According to HSE06 hybrid DFT, Ca on Al's site next to interstitial H in wurtzite AlN (P63mc) (charge +1, spin 1/2, about C1 symmetry) has a net spin on all the Al atoms of 0.00 electrons, a net spin on all the Ca atoms of 0.05 electrons, a net spin on all the H atoms of 0.00 electrons and a net spin on all the N atoms of 0.95 electrons.
At the DD-PBE0 on HSE06 geometries level, the (Hf$_\text{Al}$–N$_\text{O}$) defect complex in theta-alumina (charge state -1, S = 1/2, at the Al site coordinated by 6 O (average distance 1.93 Å) and the O site coordinated by 4 Al (average distance 1.93 Å), approximately Cs symmetry) shows a net spin on all the Al atoms of 0.27 electrons, a net spin on all the Hf atoms of 0.37 electrons, a net spin on all the N atoms of 0.00 electrons and a net spin on all the O atoms of 0.35 electrons.